DFT results

- YSc(AsO4)2 [I-4m2]: r2SCAN meta-GGA ⟨V_Bader⟩(Y) 11.4 Å3, ⟨V_Bader⟩(Sc) 8.6 Å3, ⟨V_Bader⟩(As) 7.6 Å3, ⟨V_Bader⟩(O) 14.1 Å3
- Ce(NH3)6(BH4)3 [P2_12_12]: r2SCAN+rVV10 depth of the other spin channel's band edge below the valence band maximum 3.21 eV, opposite-spin CBM relative to the overall CBM 0.85 eV
- LiPd2O4 [Imma]: r2SCAN meta-GGA magnetic moment 0.0 μ_B/atom
- HfS2 [P6_3/mmc]: r2SCAN+rVV10 mean atomic volume 25 A^3/atom
- Dy6Ni2Sn [Immm]: r2SCAN meta-GGA Ni–Ni nearest-neighbor distance 2.51 Å, Dy–Ni nearest-neighbor distance 2.69 Å, Dy–Sn nearest-neighbor distance 3.05 Å
- Fe5(PO4)4 [P-1]: r2SCAN+U C44 46.7 GPa, C55 42.3 GPa, C66 43.1 GPa, C14 17.5 GPa, C15 -8.1 GPa, C16 -3.7 GPa
- HoMn4Al8 [I4/mmm]: r2SCAN meta-GGA mean atomic volume 15 A^3/atom
- NiGa2S4 [P-3m1]: GW (G0W0@r2SCAN) QP weight at the VBM 0.74, spectral weight of the quasiparticle peak at the CBM 0.79
- YMo2Ge2C [P4/mmm]: r2SCAN meta-GGA D(E_F) 0.49 per eV per atom
- Y5Ir2Ge [I4/mcm]: r2SCAN meta-GGA mean atomic volume 24 A^3/atom
- Ni4TiGeO8 [F-43m]: r2SCAN+U bulk modulus 201 GPa
- ScNi8P2 [C2/m]: r2SCAN meta-GGA maximum ρλ over the transport axes 17.3 ×10⁻¹⁶ Ω m²
- C12H14ClN5O4 [P-1]: r2SCAN+rVV10 shifted to the HSE06 gap static index of refraction (electronic only) 1.74, optical dielectric constant 3.03, refractive index n (λ = 589 nm) 1.78, static electronic birefringence 0.337, optical birefringence at 589 nm 0.389, V-number 23
- IrPtB [Fdd2]: r2SCAN meta-GGA Ir 5d electron count per atom (filled states) 7.8, iridium 5d band centre (filled states only, Fermi level at zero) -3.80 eV, Pt 5d electron count per atom (filled states) 8.9, platinum 5d band centre (filled states only, Fermi level at zero) -3.61 eV, B 2p electron count per atom (filled states) 2.5, boron 2p band centre (filled states only, Fermi level at zero) -5.51 eV
- NiAuSb4 [P2_1/c]: r2SCAN meta-GGA interband contribution to ε_2 at 0.5 eV 38, interband contribution to ε_2 at 0.75 eV 28, interband contribution to ε_2 at 1 eV 40, interband contribution to ε_2 at 1.25 eV 48, interband contribution to ε_2 at 1.5 eV 43, interband contribution to ε_2 at 2 eV 40
- SnSe [Cmcm]: r2SCAN+rVV10 (remark: elastically unstable) C44 -4.6 GPa, C55 11.2 GPa, C66 -4.1 GPa
- Sc11Pd4Ga9 [Cmmm]: r2SCAN meta-GGA Sc 3d partial density of states at the Fermi level per eV per Sc atom 0.68, Pd 4d partial density of states at the Fermi level per eV per Pd atom 0.11, Ga 4s partial density of states at the Fermi level per eV per Ga atom 0.027, Ga 4p partial density of states at the Fermi level per eV per Ga atom 0.24
- MgZn11Ga [C2/m]: r2SCAN meta-GGA volume-specific absorption cross-section σ_abs/V of a small sphere in H₂O (400–700 nm) 5.4 μm²/μm³, volume-specific absorption cross-section σ_abs/V of a small sphere in H₂O (700–1350 nm) 1.5 μm²/μm³
- C7H13ClN2O [P-1]: r2SCAN+rVV10 E_f -0.2 eV per atom
- V5W2Mo4 [C2/m]: r2SCAN meta-GGA intraband plasma frequency 6.04 eV, RMS Fermi velocity 5.41 ×10⁵ m/s, bulk resistivity × electron mean free path 8.10 ×10⁻¹⁶ Ω m², minimum unscreened plasma frequency 5.41 eV, largest principal plasma frequency 6.82 eV, product of bulk resistivity and mean free path (ρ_0λ) along the optimal axis 6.46 ×10⁻¹⁶ Ω m²
- C9H9BrCuN5 [P-1]: r2SCAN+rVV10 E_f 0.0 eV per atom
- GaSnBi2 [P4/mmm]: r2SCAN+rVV10 interband contribution to ε_2 at 0.5 eV 107, interband contribution to ε_2 at 0.75 eV 74, interband contribution to ε_2 at 1 eV 48, interband contribution to ε_2 at 1.25 eV 49, interband contribution to ε_2 at 1.5 eV 43, interband contribution to ε_2 at 2 eV 32
- MnIr3Al2 [P4/mmm]: r2SCAN meta-GGA average Bader charge of Mn 0.96 e, average Bader charge of Ir -1.84 e, average Bader charge of Al 2.28 e
- Cs2KTl3Cl6 [C2/m]: r2SCAN+rVV10 energy above the ground-state hull 38 meV per atom, cohesive energy 3.18 eV per atom, crystallographic density D_x 4.66 g/cm³, formation energy with SOC -1.688 eV per atom
- Ca2GaTaO6 [C2/m]: r2SCAN meta-GGA G-modulus 92.9 GPa, modulus of elasticity in tension 239 GPa, Poisson ratio 0.29, crystallographic density D_x 6.14 g/cm³, bulk modulus (K) 185 GPa, universal anisotropy index A^U 0.11
- SrMgGe3 [Cmcm]: r2SCAN meta-GGA mean atomic volume 23 A^3/atom
- BaY2GeN4 [Cmcm]: r2SCAN meta-GGA Ba 5p electron count per atom (filled states) 5.9, centroid of the occupied Ba 5p PDOS (E_VBM = 0) -12.03 eV, Y 4d electron count per atom (filled states) 1.5, centroid of the occupied Y 4d PDOS (E_VBM = 0) -1.94 eV, Ge 4s electron count per atom (filled states) 1.0, centroid of the occupied Ge 4s PDOS (E_VBM = 0) -10.43 eV
- Sr8As3PBr4 [R-3m]: r2SCAN+rVV10 in-plane (ab) hole effective mass 2.3 m₀, hole effective mass along the c axis 4.8 m₀
- Ca2Pd5Ge2 [P4/mmm]: r2SCAN meta-GGA calculated band gap E_g 0.0 eV
- MgCuAu2 [Fm-3m]: r2SCAN meta-GGA optical reflectivity R at 450 nm 69 %, optical reflectivity R at 550 nm 68 %, optical reflectivity R at 633 nm 82 %, optical reflectivity R at 650 nm 84 %
- G-phase Nb6Fe16Si7 [Fm-3m]: r2SCAN meta-GGA EFG V_zz (Nb) 2.52 ×10²¹ V/m², asymmetry parameter η of the Nb EFG tensor 0.00, magnitude of the Nb quadrupole coupling constant 19.5 MHz, frequency of the uppermost Nb NQR line 3.25 MHz
- La2Rh3ZnGa4 [P-4m2]: r2SCAN meta-GGA Rh–Ga nearest-neighbor distance 2.52 Å, Zn–Ga nearest-neighbor distance 2.53 Å, La–Ga nearest-neighbor distance 3.28 Å